Computed values

| Crystal | Space group | System | Method | Remark | Surface energy γ [J/m^2] |
|---|---|---|---|---|---|
| vacancy-ordered double perovskite SnCs2Br6(1 1 1) | Fm-3m | 18.7 Å slab | MACE-MPA-0 (machine-learned potential) | - | 0.05 |
| cubic Te(1 1 1) | Pm-3m | 10.9 Å slab | LDA | - | 0.44 |
| orthorhombic Ti-Mo compound TiMo2(0 0 1) | Fmmm | 6.6 Å slab | EAM (force field) | - | 2.29 |
| B2 CsCl(1 1 0) | - | 14.1 Å slab | SCAN | doubtful: it includes the strain energy of another functional's geometry | 0.20 |
| L10 NiFe(1 1 0) | - | 5.2 Å slab | PBE | doubtful: it includes the strain energy of another functional's geometry | 2.36 |
| Ge2SeTe | Cm | (010) surface, 6.1 Å film | CHGNet 0.3.0 (machine-learned potential) | - | 0.18 |
| trigonal ZrLi2F6(10-10) | - | 12.9 Å slab | LDA | doubtful: it includes the strain energy of another functional's geometry | 0.54 |
| orthorhombic Pt-Ni-Al compound PtNiAl2(1 0 0) | Pmn2_1 | 8.3 Å slab | PET-OMat-S (machine-learned potential) | - | 1.57 |
| rhombohedral copper chromium selenide CuCrSe2(11-20) | R3m | 5.5 Å slab | vdW-DF2 | doubtful: it includes the strain energy of another functional's geometry | 0.45 |
| trigonal iridium telluride IrTe2(10-11) | P-3m1 | 8.6 Å slab | SevenNet-0 (machine-learned potential) | - | 0.35 |
| vacancy-ordered double perovskite SnCs2I6(1 1 1) | - | 7.0 Å slab | PET-MAD-S 1.6 (machine-learned potential) | - | 0.07 |
| NbW2Mo3 | C2/m | (100) surface, 19.0 Å film | MACE-MPA-0 (machine-learned potential) | - | 3.81 |
| tetragonal Na4SSe(1 0 1) | P4/mmm | 11.5 Å slab | SevenNet-l3i5 (machine-learned potential) | - | 0.19 |
| hexagonal manganese niobium carbide MnNbC2(10-10) | P6_3/mmc | 12.2 Å slab | r2SCAN | doubtful: it includes the strain energy of another functional's geometry | 2.10 |
| tetragonal lanthanum aluminum germanide LaAlGe(1 1 0) | I4_1md | 6.0 Å slab | SevenNet-0 (machine-learned potential) | - | 0.76 |
| B2 AlCo(1 1 0) | Pm-3m | 10.1 Å slab | MACE-MPA-0 (machine-learned potential) | - | 2.10 |